atomic Br adlayer on Si-terminated Mo3Si(110), 1.35 nm² cell by rev-vdW-DF2 -> work function (0.7 per nm²) 4.84 eV, mean Bader charge per adsorbate (0.7 per nm²) -0.53 e, work function (3.0 per nm²) 5.08 eV, mean Bader charge per adsorbate (3.0 per nm²) -0.53 e, work function (4.4 per nm²) 5.08 eV, mean Bader charge per adsorbate (4.4 per nm²) -0.51 e
gaseous InCl2(AsH3), name: (arsine)dichloroindium by ωB97X-D3(BJ) -> zero-point energy 0.721 eV, lowest harmonic wavenumber 36 cm-1, highest harmonic wavenumber 2354 cm-1
hydroxylated MgO(111), with 13.1 bridging OH per nm², etch step *Mg + *OH + HBr(g) → *Mg-Br + H2O(g) (HBr turning OH into H2O), 0.91 nm² cell by r2SCAN+rVV10 -> change in the cell's outward dipole (after the step, with any gaseous product gone, from the surface before the step) -0.70 e Å
bare W(110) facet, reaction SiH4 → SiH3* + H* (dissociative adsorption), 1.13 nm² cell by r2SCAN+rVV10 -> Si-H distance at the transition state (a bond that the reaction breaks) 1.92 Å, lower bound on the transition state's imaginary frequency 382 cm-1
Sn on Ga's site with added H near the interface of amorphous Al2O3 on amorphous InGa3Zn2O8, 0.7 Å into the amorphous InGa3Zn2O8 from interface 1 by TASK (remark: one site in one model; shallow levels aren't counted) -> stable charge with the Fermi level at the VBM of amorphous InGa3Zn2O8 2 e, stable charge with the Fermi level at the CBM of amorphous InGa3Zn2O8 0.00 e
gas-phase reaction TeEt2 → TeHEt + C2H4 by PBE0-D3(BJ) (remark: not checked against measurements) -> reaction enthalpy at 298 K 111.6 kJ/mol, reaction entropy at 298 K and 1 bar 164 J/(mol K)
gas-phase reaction Se(OEt)2 → Se(OEt) + OEt by a collision-limit estimate on ωB97M-V//PBE0-D3(BJ) (remark: not checked against measurements) -> log10 of an upper bound on the high-pressure rate constant in s⁻¹ (200 °C) -5.6, log10 of an upper bound on the high-pressure rate constant in s⁻¹ (300 °C) -1.1, log10 of an upper bound on the high-pressure rate constant in s⁻¹ (400 °C) 2.1
low-density a-InGaZnO4 model with ρ = 4.75 g·cm⁻³, Ga atom (bonded to 5 O; to 4 O without the defect; 3.71 Å from the defect) at an O vacancy holding one H (charge +1; as H on metal; the missing O was bonded to 2 Ga and 1 Zn; nearest metals Zn at 2.0 Å, Ga at 2.5 Å, Ga at 3.3 Å, In at 3.6 Å and In at 3.7 Å) by DFT (r2SCAN) (remark: such values missed their lab check; a learned potential made the glass; includes a lasting rearrangement of the glass; the sign means little, as η is near 1) -> quadrupole coupling C_Q of ⁷¹Ga -20.8 MHz, field-gradient asymmetry η 0.95
a-HfO2 slab with 6.7 surface OH per nm², reaction O-H* + Hf(MeCp)2Me(OMe) → O-Hf(MeCp)2(OMe)* + CH4 (Hf(MeCp)2Me(OMe) = methoxo(methyl)bis(methylcyclopentadienyl)hafnium) at a full inhibitor layer of butanethiol (bound by BuSH + OH* → C4H9S* + H2O; 3.3 per nm²), 1.19 nm² cell, gas at 10 Pa by transition-state theory on r2SCAN+rVV10 (remark: not checked against measurements; a surface atom is drawn up, over an unknown barrier; an unconfirmed saddle; one patch of a glass that a learned potential made; the separated products may be too high; with estimated vibrations) -> log10 of the net rate per site in s⁻¹, ignoring competing reactions (150 °C) -24.6, log10 of the net rate per site in s⁻¹, ignoring competing reactions (250 °C) -20.9, log10 of the net rate per site in s⁻¹, ignoring competing reactions (350 °C) -18.3
gas-phase dissociative electron attachment e⁻ + Si(iPr)Cl3 → SiCl3 + iPr⁻ by PBE0-D3(BJ)//ωB97X-D3(BJ) (remark: not checked against measurements) -> thermochemical threshold energy at 0 K 3.94 eV
chlorine-terminated Si(110) surface, reaction AsH3(g) + Cl* → AsH2* + HCl(g) (exchange with a surface group; the two bonds swap partners) at a surface Si atom, 1.25 nm² cell by transition-state theory on HSE06-D3(BJ)//r2SCAN+rVV10 with a CCSD(T) cluster correction (remark: not checked against measurements; includes the strain of a crowded layer) -> log10 of the rate of crossing the barrier in s⁻¹ (from the gas at 1 Torr, per free site, 400 °C) -22.4, log10 of the rate of crossing the barrier in s⁻¹ (from the gas at 1 Torr, per free site, 600 °C) -16.8, log10 of the rate of crossing the barrier in s⁻¹ (from the gas at 1 Torr, per free site, 800 °C) -13.3, log10 of the rate of crossing the barrier in s⁻¹ (from the gas at 1 Torr, per free site, 1000 °C) -10.9
beta-Ga2O3 (C2/m), Zn on Ga's site, on the 4i site with 4 O neighbours at a mean 1.85 Å by DFT (r2SCAN) -> Bader charge of the Zn atom (defect charge -1) 1.32 e
C49 zirconium disilicide by r2SCAN + spin-orbit coupling + Boltzmann transport (remark: the same calculation in r2SCAN missed its lab check) -> phonon-limited resistivity at 295 K (along a) 14.5 μΩ cm, phonon-limited resistivity at 295 K (along b) 33.8 μΩ cm, phonon-limited resistivity at 295 K (along c) 12.1 μΩ cm, phonon-limited resistivity at 295 K (averaged over directions) 16.6 μΩ cm
oxidative addition CuCl(g) + CH3OH(g) → CuH(CH3O)Cl(g) by transition-state theory with Eckart tunneling on r2SCAN-D4//ωB97X-D3(BJ) (remark: the same calculation in ωB97M-V missed its lab check on rates; needs a change of spin, so may be far slower; may be far slower at low pressure; the pair may be trapped as a complex; a path in another spin may be far faster) -> log10 of the rate constant in cm³ molecule⁻¹ s⁻¹ (100 °C, triplet path, high-pressure limit) -38.5, log10 of the rate constant in cm³ molecule⁻¹ s⁻¹ (200 °C, triplet path, high-pressure limit) -33.1, log10 of the rate constant in cm³ molecule⁻¹ s⁻¹ (300 °C, triplet path, high-pressure limit) -29.5, log10 of the rate constant in cm³ molecule⁻¹ s⁻¹ (400 °C, triplet path, high-pressure limit) -26.8
gaseous TiF3(NMe3), name: trifluoro(trimethylamine)titanium by ωB97M-V//ωB97X-D3(BJ) (remark: not checked against measurements; the ion is at best metastable; a ground state's spin is unsure; spin-contaminated) -> adiabatic electron affinity -0.03 eV
O vacancy with added F near the interface of SiO2 on the polar faces of GaN, 0.7 Å into the amorphous SiO2 from interface 1, the Ga face, (0001), of GaN against SiO2 by HISS (remark: one site in one model; the same calculation in HSE06 missed its lab check) -> transition level above valence band of GaN (+1/0) 3.40 eV
TiRu (No. 221), migration of the Ti vacancy, self-diffusion, rich limits set by the pure elements or spontaneous vacancies, ignoring other compounds by optB86b-vdW on r2SCAN geometries (remark: the same calculation in r2SCAN missed its lab check; diffusion in real samples may be far faster) -> activation energy of diffusion with equilibrium vacancies (Ru-rich) 4.48 eV, activation energy of diffusion with equilibrium vacancies (Ti-rich) 6.01 eV
bare (111)-oriented rhodium surface, surface Rh atom (bonded to 9 Rh, and to Cl of the adsorbate; 0.1 Å above the adsorbate-free surface's top heavy atom; one of 4 alike) beside intact adsorbed NbCl5, coverage 1.01 per nm² by RPBE ΔSCF on r2SCAN+rVV10 geometries (remark: its lab check passed, but had no case like this; at best metastable, as a reacted form is lower) -> core-level Rh 3d5/2 binding energy (from the Fermi level, calibrated to one measured line) 306.86 eV, core-level Rh 3d5/2 binding-energy shift (relative to the substrate's own line) -0.36 eV
amorphous InZnO_x (In/Zn = 1/3), O atom (bonded to 1 In and 3 Zn; to 1 In and 4 Zn without the defect; 3.22 Å from the defect) at an O vacancy holding one H (charge -1; as H on metal; the missing O was bonded to 1 In and 3 Zn; nearest metals Zn at 1.5 Å, Zn at 1.7 Å, Zn at 1.8 Å, Zn at 2.6 Å and Zn at 2.9 Å) by HSE06 on r2SCAN geometries (remark: such values missed their lab check; a learned potential made the glass; metals trap two of the electrons, and in HSE06 such forms are almost never as stable as charge +1) -> quadrupole coupling C_Q of ¹⁷O -3.50 MHz
FeCl(CO)2⁻ + CO⁺ ion-pair channel of gas-phase FeCl(CO)3 under electron impact by PBE0-D3(BJ)//ωB97X-D3(BJ) (remark: not checked against measurements; the double hybrid and the other functionals disagree; a ground state's spin is unsure) -> thermochemical threshold energy at 0 K 12.66 eV
otherwise H-covered Si(001)-2×1, with its top layer of Ge, reaction SiH2* → Si* + H2(g) (elimination from an adsorbed fragment; the group's H leaves with one of its own H atoms) bridging the two atoms of one dimer (Ge and Ge), 2.36 nm² cell by r2SCAN+rVV10 -> zero-point correction to the activation barrier -0.08 eV, zero-point correction to the reaction energy (to the separated products) -0.15 eV
Ge (germanium), Ta in an interstitial position (Ta_{i}) by DD-RSH-CAM (remark: a lower state may be missing; this method missed its lab check) -> lowest stable charge 0.00 e
acid-base equilibrium VO(H3SiO4)(OH)(H2O)3⁺ = VO(H3SiO4)(OH)2⁰ + 2 H2O + H⁺ in aqueous medium, ligand, in any protonation state: silicate by PBE0-D3(BJ)/SMD//B3LYP-D4 with no outer waters and a literature proton hydration energy (remark: the same calculation in ωB97M-V/SMD missed its lab check; the method's mean absolute error on like measurements is 4.1 log units) -> pKa at 25 °C -9.5
gaseous InHBr2, name: dibromohydridoindium by binary-encounter-Bethe (BEB) theory on Hartree-Fock orbitals with an ωB97M-V threshold (remark: not checked against measurements) -> total electron-impact ionization cross section at 100 eV 11.5 Å², total electron-impact ionization cross section at 200 eV 8.89 Å², total electron-impact ionization cross section at 500 eV 5.19 Å², total electron-impact ionization cross section at 1000 eV 3.15 Å²